Relaxed structures from a DFT study of these cases:
- a Se vacancy with added 2 H near the interface of amorphous Al2O3 on monolayer WSe2
- a Se vacancy near the interface of amorphous Al2O3 on monolayer WSe2

They can include metastable forms and reference structures, such as a clean host or a free molecule. Learned potentials proposed many of the starting structures, and made any amorphous part.

A periodic cell (Al64H10O100Se31W16, charge -1, net moment 1 μB), relaxed in r2SCAN+rVV10:
221
Lattice="13.1978 0 0 0 11.4296 0 0 0 19.3007" pbc="T T T"
Se 4.435 6.586 1.547
Se 7.735 6.591 1.549
Se 9.384 9.436 1.498
Se 12.685 9.446 1.516
Se 6.077 9.478 1.532
Se 1.129 0.897 1.581
Se 4.428 0.903 1.566
Se 7.75 0.904 1.551
Se 11.025 0.931 1.562
Se 2.781 3.741 1.589
Se 6.086 3.735 1.59
Se 9.338 3.778 1.582
Se 12.71 3.809 1.608
Se 1.141 6.61 1.588
Se 11.04 6.594 1.586
Se 2.772 9.479 1.55
W 11.025 2.866 3.233
W 2.803 5.65 3.242
W 6.085 5.657 3.232
W 9.374 5.656 3.246
W 1.124 8.532 3.221
W 4.429 8.502 3.193
W 7.738 8.509 3.185
W 11.032 8.507 3.197
W 9.428 11.31 3.17
W 12.627 11.321 3.182
W 2.78 11.377 3.23
W 6.094 11.383 3.211
W 1.123 2.808 3.265
W 4.429 2.791 3.252
W 7.752 2.796 3.257
W 12.684 5.672 3.269
H 11.013 0.029 4.142
H 11.034 1.75 4.501
Se 6.076 9.465 4.835
Se 1.046 0.866 4.873
Se 4.443 0.88 4.906
Se 7.821 0.854 4.875
Se 2.783 3.745 4.926
Se 9.386 3.749 4.929
Se 6.086 3.75 4.91
Se 12.67 3.753 4.933
Se 1.151 6.628 4.889
Se 4.448 6.615 4.891
Se 7.727 6.633 4.89
Se 11.021 6.635 4.908
Se 2.796 9.462 4.874
Se 9.389 9.453 4.857
Se 12.646 9.482 4.892
H 1.29 7.413 7.026
H 1.628 11.033 7.018
H 9.417 6.221 7.386
O 12.218 0.593 7.664
H 7.345 8.539 7.74
O 6.859 9.377 7.835
O 9.594 10.313 7.793
O 1.383 10.524 7.803
O 1.279 2.277 7.925
O 9.335 5.444 7.945
O 1.201 7.593 7.985
Al 10.522 0.435 8.131
O 6.741 6.141 8.142
O 4.096 7.51 8.124
O 6.514 0.502 8.331
O 8.994 1.167 8.254
O 6.938 3.41 8.337
O 12.011 8.963 8.341
O 4.159 1.942 8.409
Al 12.849 2.18 8.439
O 11.5 3.206 8.368
O 11.926 5.977 8.38
Al 7.918 10.913 8.373
O 4.262 4.74 8.545
Al 5.205 8.935 8.499
Al 12.899 10.553 8.544
O 4.121 10.312 8.614
Al 5.245 3.303 8.707
Al 12.747 7.382 8.725
Al 10.782 4.729 8.84
Al 7.816 4.978 8.817
Al 5.236 6.307 8.896
Al 4.943 0.427 8.988
Al 2.601 7.325 9.042
Al 2.484 2.019 9.078
Al 8.113 2.346 9.124
Al 10.452 9.446 9.05
Al 2.336 10.285 9.352
O 9.175 3.717 9.55
O 11.247 11.027 9.661
O 5.809 8.015 9.836
O 2.191 5.849 9.89
O 9.629 8.214 9.887
O 2.577 0.48 10.018
O 0.602 10.085 10.006
O 8.217 10.492 10.118
O 13.031 1.731 10.223
Al 3.482 4.608 10.215
O 2.759 8.675 10.207
O 2.348 3.182 10.444
O 5.149 3.384 10.542
O 13.19 7.426 10.477
O 4.975 0.625 10.735
O 7.603 1.752 10.674
O 7.462 5.035 10.673
O 10.501 5.502 10.67
O 4.796 5.919 10.664
Al 11.835 0.71 11.145
Al 0.872 5.972 11.13
Al 8.377 8.96 11.119
Al 9.086 4.43 11.257
O 13.122 4.447 11.263
Al 10.551 7.249 11.289
Al 13.053 9.207 11.369
Al 8.417 0.281 11.46
Al 0.773 2.788 11.498
Al 5.606 7.634 11.506
Al 6.007 1.809 11.576
Al 5.899 4.736 11.605
Al 3.393 0.597 11.663
O 10.112 0.91 11.653
O 11.327 8.848 11.713
O 8.937 7.455 11.985
Al 2.861 8.668 11.997
O 6.749 8.912 12.032
O 10.306 3.461 12.163
Al 11.587 4.714 12.173
O 12.518 10.823 12.237
O 3.481 10.346 12.407
O 1.86 6.196 12.514
O 1.18 8.858 12.547
O 8.932 10.077 12.492
O 6.922 0.417 12.578
O 1.748 0.986 12.553
O 12.428 1.833 12.649
O 4.235 7.777 12.64
O 6.475 3.288 12.67
O 6.3 6.343 12.664
O 11.534 6.466 12.661
O 4.186 1.875 12.805
O 4.369 4.759 13.037
O 1.66 3.443 13.068
O 8.613 5.101 13.133
Al 10.686 9.98 13.076
Al 10.457 1.906 13.214
Al 7.963 6.736 13.168
Al 0.194 0.486 13.477
Al 7.219 9.642 13.611
Al 2.495 5.095 13.726
O 8.603 2.187 13.764
O 12.09 4.278 13.83
Al 4.856 6.459 13.819
Al 2.616 1.948 13.897
Al 5.079 3.209 13.93
O 10.677 0.059 14.049
Al 7.866 3.773 13.973
Al 3.816 10.363 14.141
Al 7.392 0.988 14.165
Al 11.672 7.051 14.296
Al 1.049 8.947 14.29
Al 0.351 3.535 14.376
O 7.75 8.02 14.36
O 10.834 8.671 14.382
O 5.444 9.94 14.633
O 0.364 10.527 14.706
O 3.422 6.186 14.846
O 7.795 10.843 14.799
O 3.211 0.446 14.872
O 0.821 1.85 14.858
O 6.018 1.798 14.944
O 6.414 4.308 14.88
O 2.747 9.088 14.853
O 10.849 2.306 14.972
O 3.537 3.189 14.96
O 0.078 7.625 14.951
O 1.279 4.884 15.056
Al 11.078 4.041 15.319
O 10.947 5.921 15.471
O 5.696 6.959 15.469
Al 10.514 0.64 15.732
O 9.208 4.152 15.829
Al 7.418 7.629 16.097
Al 10.43 8.937 16.128
O 12.659 3.592 16.248
O 8.8 1.187 16.357
Al 4.253 6.422 16.36
Al 5.635 10.132 16.415
O 12.125 0.512 16.523
O 9.273 7.695 16.525
Al 0.069 10.561 16.538
Al 3.091 0.505 16.646
Al 6.477 4.686 16.587
Al 9.495 5.921 16.647
O 9.8 10.473 16.553
Al 8.104 10.893 16.552
Al 5.951 1.749 16.718
Al 0.178 1.842 16.663
Al 3.482 3.463 16.723
Al 0.744 4.79 16.728
Al 2.895 8.95 16.676
Al 0.056 7.792 16.783
O 7.052 9.206 16.835
O 7.624 5.969 16.878
O 12.02 9.056 16.885
Al 8.823 2.801 16.975
O 4.702 4.783 17.007
O 1.21 9.156 17.011
O 3.94 10.371 16.972
O 6.463 0.136 17.094
O 1.389 0.471 17.065
O 4.201 1.859 17.166
O 7.023 3.092 17.266
O 1.875 3.575 17.341
O 3.598 7.59 17.379
O 0.244 6.252 17.474
O 10.155 2.805 18.093
O 10.295 5.406 18.116
H 11.714 2.272 18.343
H 10.332 3.756 18.317
H 11.161 5.794 18.287
O 12.709 2.097 18.396
H 13.082 2.789 18.97

A periodic cell (Al64H10O100Se31W16, charge -1, net moment 1 μB), relaxed in r2SCAN+rVV10:
221
Lattice="13.1978 0 0 0 11.4296 0 0 0 19.3007" pbc="T T T"
Se 1.153 0.93 1.534
Se 4.409 0.916 1.534
Se 7.691 0.93 1.508
Se 4.426 6.596 1.535
Se 9.367 9.429 1.504
Se 2.743 9.479 1.535
Se 6.061 9.466 1.512
Se 10.983 0.896 1.564
Se 2.786 3.78 1.552
Se 6.089 3.753 1.572
Se 9.376 3.757 1.616
Se 12.68 3.819 1.617
Se 1.106 6.63 1.592
Se 7.744 6.572 1.554
Se 11.024 6.621 1.624
Se 12.652 9.5 1.55
W 12.693 0.031 3.177
W 1.157 2.825 3.229
W 4.421 2.814 3.223
W 7.727 2.776 3.248
W 11.072 2.778 3.225
W 2.788 5.672 3.229
W 6.077 5.662 3.225
W 4.409 8.512 3.176
W 7.715 8.499 3.181
W 1.099 8.556 3.224
W 10.998 8.55 3.233
W 9.293 11.335 3.182
W 2.771 11.391 3.204
W 6.063 11.385 3.183
W 9.373 5.644 3.269
W 12.672 5.681 3.285
H 11.773 1.305 4.174
H 10.254 0.465 4.456
Se 6.047 9.467 4.82
Se 1.119 0.919 4.883
Se 4.425 0.896 4.872
Se 7.705 0.864 4.885
Se 9.415 3.671 4.92
Se 12.684 3.728 4.929
Se 2.788 3.769 4.906
Se 6.073 3.756 4.896
Se 4.435 6.63 4.877
Se 7.712 6.623 4.896
Se 11.009 6.648 4.928
Se 1.139 6.65 4.893
Se 2.781 9.478 4.86
Se 9.327 9.467 4.858
Se 12.624 9.587 4.873
H 1.295 7.413 7.027
H 1.647 11.005 7.013
H 9.426 6.208 7.376
O 12.227 0.587 7.663
H 7.351 8.532 7.729
O 6.865 9.37 7.827
O 9.602 10.306 7.792
O 1.393 10.513 7.805
O 1.286 2.273 7.926
O 9.341 5.436 7.941
O 1.208 7.588 7.987
Al 10.529 0.429 8.128
O 6.746 6.133 8.14
O 4.103 7.504 8.123
O 9 1.161 8.246
O 6.519 0.493 8.329
O 6.944 3.403 8.333
O 12.018 8.956 8.341
O 4.165 1.934 8.408
Al 12.856 2.174 8.44
O 11.507 3.199 8.368
O 11.934 5.97 8.38
Al 7.925 10.904 8.371
O 4.267 4.734 8.543
Al 5.212 8.928 8.496
Al 12.907 10.546 8.542
O 4.127 10.305 8.615
Al 5.251 3.297 8.704
Al 12.754 7.376 8.725
Al 10.789 4.723 8.837
Al 7.822 4.971 8.813
Al 5.242 6.301 8.894
Al 4.95 0.42 8.988
Al 2.607 7.319 9.042
Al 2.49 2.012 9.079
Al 8.121 2.34 9.119
Al 10.459 9.441 9.051
Al 2.343 10.278 9.355
O 9.182 3.71 9.548
O 11.253 11.023 9.66
O 5.817 8.01 9.835
O 2.197 5.843 9.89
O 9.636 8.209 9.887
O 2.583 0.474 10.019
O 0.608 10.08 10.006
O 8.224 10.485 10.117
O 13.037 1.726 10.224
Al 3.488 4.602 10.213
O 2.765 8.668 10.209
O 2.355 3.176 10.445
O 5.157 3.377 10.539
O 13.196 7.421 10.478
O 4.981 0.619 10.735
O 7.61 1.746 10.67
O 7.469 5.028 10.67
O 10.507 5.497 10.668
O 4.801 5.913 10.661
Al 11.841 0.705 11.145
Al 0.878 5.967 11.131
Al 8.384 8.954 11.118
Al 9.094 4.424 11.253
O 13.128 4.442 11.264
Al 10.558 7.244 11.289
Al 13.059 9.202 11.37
Al 8.425 0.275 11.459
Al 0.778 2.783 11.499
Al 5.614 7.631 11.505
Al 6.015 1.803 11.571
Al 5.904 4.732 11.601
Al 3.398 0.592 11.664
O 10.118 0.906 11.653
O 11.333 8.844 11.713
O 8.943 7.449 11.984
Al 2.867 8.662 11.998
O 6.756 8.908 12.032
O 10.312 3.455 12.162
Al 11.593 4.709 12.174
O 12.524 10.818 12.238
O 3.487 10.341 12.407
O 1.866 6.193 12.514
O 1.186 8.854 12.548
O 8.939 10.072 12.491
O 6.929 0.415 12.576
O 1.753 0.98 12.553
O 12.433 1.828 12.649
O 4.243 7.772 12.64
O 6.48 3.283 12.666
O 6.307 6.338 12.661
O 11.538 6.461 12.663
O 4.19 1.87 12.805
O 4.375 4.753 13.034
O 1.665 3.438 13.068
O 8.618 5.094 13.133
Al 10.694 9.976 13.076
Al 10.464 1.902 13.215
Al 7.97 6.73 13.168
Al 0.198 0.482 13.478
Al 7.226 9.636 13.612
Al 2.5 5.09 13.725
O 8.608 2.183 13.765
O 12.094 4.274 13.832
Al 4.862 6.453 13.818
Al 2.619 1.942 13.898
Al 5.081 3.203 13.927
O 10.684 0.056 14.05
Al 7.859 3.764 13.957
Al 3.823 10.359 14.141
Al 7.397 0.982 14.164
Al 11.679 7.047 14.298
Al 1.055 8.944 14.29
Al 0.355 3.53 14.377
O 7.758 8.015 14.36
O 10.841 8.667 14.382
O 5.451 9.936 14.632
O 0.37 10.524 14.707
O 3.429 6.18 14.845
O 7.802 10.839 14.798
O 3.216 0.442 14.872
O 0.826 1.845 14.859
O 6.023 1.793 14.942
O 6.419 4.302 14.877
O 2.754 9.083 14.853
O 10.855 2.303 14.972
O 3.542 3.185 14.959
O 0.085 7.621 14.952
O 1.284 4.88 15.055
Al 11.084 4.039 15.323
O 10.959 5.92 15.478
O 5.703 6.952 15.466
Al 10.522 0.636 15.732
O 9.227 4.152 15.848
Al 7.427 7.624 16.097
Al 10.437 8.932 16.129
O 12.664 3.588 16.25
O 8.809 1.184 16.361
Al 4.261 6.417 16.358
Al 5.641 10.127 16.415
O 12.132 0.51 16.526
O 9.28 7.69 16.527
Al 0.075 10.558 16.54
Al 3.097 0.501 16.647
Al 6.484 4.682 16.584
O 9.808 10.469 16.551
Al 8.112 10.889 16.551
Al 5.958 1.745 16.716
Al 0.185 1.841 16.668
Al 3.487 3.459 16.722
Al 0.75 4.786 16.728
Al 9.506 5.916 16.656
Al 2.902 8.946 16.676
Al 0.064 7.788 16.783
O 7.06 9.201 16.834
O 7.63 5.965 16.878
O 12.027 9.052 16.886
Al 8.832 2.798 16.98
O 4.708 4.778 17.004
O 1.217 9.153 17.011
O 3.947 10.367 16.972
O 6.471 0.132 17.092
O 1.395 0.469 17.069
O 4.208 1.855 17.165
O 7.029 3.088 17.264
O 1.878 3.565 17.338
O 3.607 7.586 17.378
O 0.26 6.25 17.475
O 10.157 2.801 18.108
O 10.297 5.409 18.133
H 11.708 2.27 18.344
H 10.33 3.751 18.335
H 11.156 5.803 18.318
O 12.705 2.098 18.401
H 13.07 2.797 18.97

A periodic cell (Al64H10O100Se31W16), relaxed in r2SCAN+rVV10:
221
Lattice="13.1978 0 0 0 11.4296 0 0 0 19.3007" pbc="T T T"
Se 1.028 1.033 1.523
Se 4.276 1.032 1.526
Se 7.564 1.047 1.497
Se 10.895 1.012 1.539
Se 5.902 3.899 1.538
Se 4.268 6.718 1.525
Se 7.595 6.745 1.549
Se 2.615 9.582 1.517
Se 5.932 9.601 1.513
Se 9.235 9.642 1.542
Se 12.52 9.557 1.506
Se 2.596 3.877 1.553
Se 9.206 3.918 1.575
Se 12.461 3.885 1.633
Se 0.946 6.706 1.575
Se 10.867 6.752 1.61
W 12.597 0.042 3.168
W 2.639 0.064 3.192
W 5.931 0.089 3.185
W 9.195 0.198 3.173
W 0.968 2.897 3.236
W 4.258 2.932 3.209
W 7.551 2.937 3.204
W 10.743 2.861 3.221
W 2.627 5.772 3.217
W 5.925 5.801 3.209
W 0.967 8.64 3.201
W 4.275 8.634 3.169
W 7.581 8.667 3.19
W 10.887 8.68 3.227
W 9.211 5.794 3.261
W 12.495 5.779 3.274
H 10.067 1.444 4.233
H 11.677 0.627 4.462
Se 2.645 9.577 4.845
Se 5.91 9.606 4.831
Se 9.231 9.703 4.823
Se 0.988 0.994 4.87
Se 4.28 1.019 4.864
Se 7.556 1.054 4.883
Se 12.444 3.784 4.888
Se 2.611 3.87 4.896
Se 5.903 3.894 4.876
Se 9.173 3.853 4.922
Se 0.98 6.733 4.876
Se 4.278 6.746 4.863
Se 7.558 6.781 4.891
Se 10.856 6.776 4.925
Se 12.535 9.625 4.877
H 1.339 7.456 7.038
H 1.662 11.079 7.081
H 9.472 6.228 7.445
O 12.247 0.554 7.669
H 7.377 8.444 7.774
O 6.901 9.294 7.814
O 9.636 10.251 7.803
O 1.415 10.498 7.811
O 1.323 2.204 7.917
O 9.382 5.411 7.941
O 1.255 7.578 8.002
Al 10.555 0.375 8.144
O 6.787 6.093 8.135
O 4.144 7.461 8.128
O 9.028 1.116 8.226
O 6.54 0.409 8.295
O 6.988 3.358 8.323
O 12.058 8.927 8.342
O 4.205 1.891 8.403
Al 12.89 2.138 8.445
O 11.564 3.191 8.354
O 11.965 5.96 8.355
Al 7.952 10.837 8.378
O 4.311 4.69 8.539
Al 5.247 8.887 8.507
O 4.152 10.257 8.61
Al 12.935 10.521 8.566
Al 5.294 3.252 8.708
Al 12.798 7.351 8.734
Al 10.838 4.704 8.838
Al 7.863 4.932 8.814
Al 5.284 6.258 8.898
Al 4.981 0.371 8.983
Al 2.529 1.969 9.079
Al 8.175 2.306 9.115
Al 2.653 7.282 9.056
Al 10.499 9.392 9.066
Al 2.373 10.236 9.364
O 9.23 3.675 9.54
O 11.287 10.983 9.669
O 5.86 7.969 9.842
O 2.23 5.801 9.882
O 9.668 8.159 9.89
O 2.62 0.433 10.021
O 0.644 10.038 10.017
O 8.259 10.439 10.12
O 13.07 1.686 10.223
Al 3.522 4.561 10.206
O 2.807 8.629 10.22
O 2.39 3.136 10.438
O 5.199 3.333 10.537
O 0.039 7.381 10.483
O 5.018 0.575 10.729
O 7.646 1.698 10.652
O 7.509 4.983 10.667
O 10.554 5.461 10.664
O 4.835 5.869 10.66
Al 0.92 5.927 11.134
Al 8.425 8.912 11.131
Al 11.876 0.672 11.157
Al 9.14 4.39 11.249
O 13.17 4.402 11.266
Al 10.598 7.205 11.296
Al 13.098 9.161 11.381
Al 8.462 0.234 11.459
Al 0.818 2.742 11.503
Al 5.658 7.601 11.516
Al 6.052 1.762 11.558
Al 5.939 4.696 11.597
Al 3.437 0.549 11.666
O 10.152 0.872 11.657
O 11.369 8.807 11.706
O 8.986 7.408 11.994
Al 2.906 8.616 12.011
O 6.8 8.873 12.044
O 10.351 3.419 12.161
Al 11.636 4.67 12.178
O 12.554 10.778 12.249
O 3.526 10.301 12.413
O 1.919 6.161 12.509
O 8.981 10.037 12.497
O 6.967 0.385 12.568
O 1.788 0.945 12.553
O 12.472 1.792 12.649
O 4.289 7.733 12.65
O 1.224 8.818 12.557
O 6.516 3.24 12.658
O 6.352 6.299 12.66
O 11.582 6.423 12.665
O 4.227 1.831 12.803
O 4.421 4.714 13.035
O 1.707 3.403 13.069
O 8.66 5.052 13.134
Al 10.74 9.946 13.077
Al 10.502 1.868 13.225
Al 8.014 6.689 13.179
Al 0.234 0.448 13.485
Al 7.274 9.595 13.626
Al 2.546 5.057 13.725
O 8.645 2.147 13.783
O 12.135 4.236 13.834
Al 4.912 6.413 13.824
Al 2.656 1.906 13.898
Al 5.113 3.162 13.925
Al 7.87 3.717 13.915
O 10.726 0.026 14.055
Al 3.867 10.325 14.145
Al 7.425 0.947 14.156
Al 11.729 7.014 14.299
Al 1.099 8.916 14.298
Al 0.399 3.499 14.378
O 7.806 7.977 14.372
O 10.892 8.635 14.382
O 5.496 9.903 14.64
O 0.411 10.494 14.718
O 3.478 6.143 14.85
O 7.844 10.816 14.804
O 3.253 0.407 14.875
O 0.861 1.812 14.863
O 6.057 1.759 14.941
O 6.467 4.265 14.873
O 2.797 9.051 14.86
O 10.9 2.27 14.982
O 3.578 3.15 14.96
O 0.134 7.59 14.959
O 1.326 4.853 15.052
Al 11.129 4.011 15.328
O 11.02 5.896 15.489
O 5.759 6.905 15.476
Al 10.563 0.602 15.739
O 9.315 4.131 15.909
Al 7.48 7.588 16.112
Al 10.485 8.896 16.128
O 12.713 3.561 16.255
O 8.874 1.153 16.406
Al 4.309 6.383 16.363
Al 5.686 10.098 16.421
O 12.169 0.476 16.547
O 9.33 7.657 16.539
O 9.851 10.43 16.548
Al 0.117 10.525 16.548
Al 3.136 0.472 16.649
Al 6.536 4.655 16.578
Al 8.159 10.862 16.557
Al 6.001 1.718 16.714
Al 0.212 1.809 16.667
Al 3.534 3.433 16.721
Al 0.8 4.764 16.724
Al 9.572 5.885 16.68
Al 2.947 8.915 16.68
Al 0.107 7.757 16.785
O 7.104 9.17 16.843
O 7.687 5.93 16.903
O 12.072 9.021 16.894
Al 8.884 2.774 17.008
O 4.76 4.745 17.008
O 1.262 9.123 17.024
O 3.99 10.339 16.98
O 6.516 0.105 17.099
O 1.433 0.449 17.084
O 4.25 1.826 17.169
O 7.074 3.058 17.268
O 1.935 3.564 17.356
O 3.654 7.554 17.383
O 0.289 6.217 17.486
O 10.17 2.811 18.191
O 10.404 5.423 18.163
H 11.31 5.749 18.226
H 11.721 2.297 18.341
O 12.72 2.113 18.406
H 10.363 3.771 18.361
H 13.092 2.843 18.923

A periodic cell (Al64H10O100Se31W16), relaxed in r2SCAN+rVV10:
221
Lattice="13.1978 0 0 0 11.4296 0 0 0 19.3007" pbc="T T T"
Se 1.033 1.032 1.523
Se 4.282 1.031 1.526
Se 7.57 1.046 1.498
Se 10.901 1.011 1.539
Se 5.909 3.898 1.538
Se 4.274 6.717 1.526
Se 7.601 6.743 1.549
Se 2.622 9.581 1.517
Se 5.939 9.6 1.513
Se 9.241 9.641 1.542
Se 12.526 9.555 1.507
Se 2.602 3.875 1.553
Se 9.212 3.916 1.576
Se 12.468 3.884 1.633
Se 0.952 6.705 1.575
Se 10.874 6.75 1.611
W 12.603 0.041 3.168
W 2.645 0.063 3.192
W 5.938 0.088 3.185
W 9.202 0.197 3.173
W 0.974 2.895 3.236
W 4.264 2.931 3.209
W 7.557 2.936 3.205
W 10.75 2.86 3.222
W 2.633 5.771 3.218
W 5.931 5.8 3.21
W 0.973 8.639 3.201
W 4.282 8.633 3.17
W 7.588 8.665 3.19
W 10.893 8.678 3.228
W 9.218 5.792 3.262
W 12.501 5.777 3.275
H 10.074 1.443 4.233
H 11.683 0.625 4.462
Se 2.651 9.576 4.846
Se 5.916 9.605 4.831
Se 9.238 9.702 4.824
Se 0.994 0.993 4.87
Se 4.286 1.018 4.864
Se 7.563 1.053 4.884
Se 12.45 3.782 4.888
Se 2.617 3.869 4.896
Se 5.909 3.893 4.877
Se 9.179 3.852 4.923
Se 0.987 6.732 4.877
Se 4.284 6.745 4.863
Se 7.565 6.779 4.891
Se 10.863 6.775 4.926
Se 12.541 9.624 4.877
H 1.337 7.454 7.039
H 1.66 11.081 7.083
H 9.471 6.226 7.445
O 12.246 0.554 7.669
H 7.376 8.446 7.774
O 6.9 9.295 7.814
O 9.636 10.252 7.803
O 1.414 10.497 7.811
O 1.322 2.204 7.917
O 9.38 5.409 7.942
O 1.254 7.577 8.003
Al 10.554 0.376 8.145
O 6.785 6.093 8.135
O 4.143 7.461 8.128
O 9.026 1.116 8.228
O 6.539 0.41 8.297
O 6.986 3.357 8.324
O 12.056 8.927 8.343
O 4.203 1.891 8.404
Al 12.889 2.138 8.446
O 11.562 3.189 8.355
O 11.964 5.959 8.356
Al 7.951 10.838 8.378
O 4.31 4.69 8.539
Al 5.246 8.887 8.507
O 4.151 10.257 8.61
Al 12.934 10.52 8.566
Al 5.292 3.252 8.709
Al 12.796 7.35 8.735
Al 10.837 4.703 8.839
Al 7.861 4.931 8.815
Al 5.283 6.259 8.899
Al 4.979 0.371 8.984
Al 2.528 1.968 9.08
Al 8.173 2.305 9.117
Al 2.651 7.282 9.056
Al 10.497 9.393 9.066
Al 2.372 10.236 9.364
O 9.228 3.674 9.541
O 11.286 10.983 9.67
O 5.858 7.969 9.842
O 2.229 5.801 9.883
O 9.668 8.159 9.891
O 2.619 0.433 10.021
O 0.643 10.037 10.017
O 8.259 10.439 10.121
O 13.069 1.686 10.224
Al 3.52 4.561 10.207
O 2.805 8.628 10.22
O 2.389 3.136 10.438
O 5.196 3.333 10.538
O 0.036 7.38 10.484
O 5.016 0.574 10.729
O 7.643 1.698 10.653
O 7.507 4.983 10.667
O 10.553 5.461 10.665
O 4.833 5.87 10.66
Al 0.919 5.927 11.134
Al 8.423 8.912 11.131
Al 11.875 0.671 11.158
Al 9.139 4.39 11.25
O 13.168 4.402 11.267
Al 10.598 7.205 11.296
Al 13.096 9.162 11.382
Al 8.461 0.234 11.46
Al 0.817 2.742 11.504
Al 5.656 7.6 11.516
Al 6.049 1.761 11.561
Al 5.937 4.696 11.598
Al 3.435 0.548 11.667
O 10.151 0.872 11.658
O 11.368 8.808 11.709
O 8.985 7.408 11.995
Al 2.905 8.616 12.011
O 6.798 8.873 12.044
O 10.35 3.419 12.162
Al 11.635 4.67 12.179
O 12.555 10.779 12.249
O 3.524 10.3 12.413
O 1.917 6.161 12.51
O 8.979 10.037 12.498
O 6.965 0.384 12.57
O 1.787 0.945 12.554
O 1.223 8.817 12.557
O 12.471 1.792 12.65
O 6.515 3.24 12.658
O 6.35 6.299 12.661
O 11.58 6.423 12.666
O 4.287 7.733 12.65
O 4.227 1.831 12.803
O 4.42 4.714 13.036
O 1.706 3.403 13.07
O 8.658 5.052 13.135
Al 10.737 9.944 13.079
Al 10.501 1.868 13.225
Al 8.012 6.689 13.18
Al 0.234 0.447 13.485
Al 7.272 9.595 13.626
Al 2.545 5.057 13.725
O 8.644 2.147 13.783
O 12.133 4.236 13.835
Al 4.911 6.413 13.824
Al 2.656 1.905 13.898
Al 5.112 3.162 13.926
Al 7.869 3.717 13.916
O 10.725 0.025 14.055
Al 3.865 10.325 14.146
Al 7.424 0.946 14.158
Al 11.727 7.013 14.3
Al 1.097 8.916 14.298
Al 0.398 3.499 14.378
O 7.804 7.977 14.372
O 10.89 8.634 14.384
O 5.495 9.902 14.64
O 0.41 10.494 14.718
O 7.843 10.815 14.805
O 3.252 0.407 14.876
O 0.86 1.812 14.864
O 6.056 1.759 14.941
O 6.465 4.264 14.874
O 3.477 6.143 14.85
O 2.795 9.05 14.86
O 10.899 2.269 14.983
O 3.578 3.149 14.961
O 0.132 7.589 14.959
O 1.324 4.852 15.052
Al 11.127 4.01 15.328
O 11.018 5.895 15.49
O 5.757 6.905 15.476
Al 10.562 0.601 15.74
O 9.313 4.13 15.909
Al 7.479 7.587 16.112
Al 10.483 8.895 16.129
O 12.711 3.561 16.256
O 8.872 1.152 16.405
Al 4.307 6.383 16.364
Al 5.685 10.097 16.421
O 12.168 0.476 16.547
O 9.329 7.656 16.54
O 9.85 10.429 16.55
Al 0.115 10.525 16.548
Al 3.135 0.472 16.649
Al 6.535 4.654 16.579
Al 8.157 10.861 16.558
Al 5.999 1.717 16.715
Al 0.211 1.808 16.667
Al 3.533 3.432 16.722
Al 0.799 4.763 16.725
Al 9.57 5.884 16.68
Al 2.946 8.914 16.68
Al 0.105 7.757 16.786
O 7.102 9.169 16.844
O 7.685 5.929 16.903
O 12.071 9.021 16.895
Al 8.883 2.773 17.008
O 4.758 4.745 17.009
O 1.261 9.122 17.025
O 3.988 10.339 16.981
O 6.515 0.105 17.099
O 1.432 0.448 17.084
O 4.249 1.825 17.169
O 7.073 3.057 17.269
O 1.934 3.564 17.357
O 3.653 7.554 17.383
O 0.288 6.216 17.487
O 10.17 2.809 18.19
O 10.401 5.421 18.164
H 11.307 5.749 18.228
H 11.72 2.296 18.341
O 12.719 2.111 18.406
H 10.362 3.769 18.36
H 13.092 2.841 18.924
